Relaxed structures from a DFT study of gaseous Te(NEt2)(OH); name: (diethylamido)(hydroxo)tellurium

They can include metastable forms and fragments. An ion may have rearranged or come apart. Learned potentials proposed many of the starting structures.

The neutral form of Te(NEt2)(OH) (4 C, 11 H, 1 N, 1 O and 1 Te atoms, singlet), relaxed in ωB97X-D3(BJ):
18
pbc="F F F"
Te 2.177 -0.362 -0.561
C -0.293 -2.354 0.747
C -0.604 -0.912 0.373
N 0.554 -0.021 0.501
C 0.217 1.379 0.78
C -0.498 2.105 -0.359
H 0.454 -2.794 0.068
H 0.105 -2.411 1.772
H -1.207 -2.967 0.69
H -1.04 -0.868 -0.643
H -1.379 -0.523 1.056
H -0.409 1.395 1.691
H 1.153 1.903 1.026
H 0.124 2.103 -1.267
H -1.458 1.624 -0.603
H -0.708 3.149 -0.077
O 1.587 0.163 -2.373
H 1.225 -0.61 -2.821

The cation of Te(NEt2)(OH) (4 C, 11 H, 1 N, 1 O and 1 Te atoms, charge +1, doublet), relaxed in ωB97X-D3(BJ):
18
pbc="F F F"
Te -1.117 0.157 1.776
C 1.88 -1.123 0.039
C 0.42 -1.268 -0.386
N -0.381 -0.094 -0.019
C -0.434 1.023 -0.966
C -1.18 2.23 -0.425
H 2.449 -1.998 -0.306
H 2.341 -0.225 -0.397
H 1.965 -1.072 1.135
H -0.028 -2.158 0.076
H 0.329 -1.374 -1.479
H -0.914 0.643 -1.884
H 0.604 1.29 -1.229
H -2.228 1.989 -0.176
H -0.676 2.67 0.453
H -1.216 3.018 -1.19
O -0.544 -1.538 2.437
H -1.271 -2.171 2.542

The anion of Te(NEt2)(OH) (4 C, 11 H, 1 N, 1 O and 1 Te atoms, charge -1, doublet), relaxed in ωB97X-D3(BJ):
18
pbc="F F F"
Te 1.719 -0.595 -0.898
C -1.109 -2.324 0.287
C -1.246 -0.844 -0.056
N -0.059 -0.078 0.281
C -0.353 1.343 0.338
C 0.705 2.13 1.106
H -0.275 -2.773 -0.274
H -0.898 -2.446 1.362
H -2.037 -2.872 0.042
H -1.52 -0.745 -1.133
H -2.111 -0.432 0.508
H -0.474 1.791 -0.676
H -1.333 1.488 0.844
H 0.792 1.745 2.136
H 1.688 2.022 0.623
H 0.445 3.203 1.148
O 2.853 -0.75 -2.752
H 3.214 0.135 -2.884
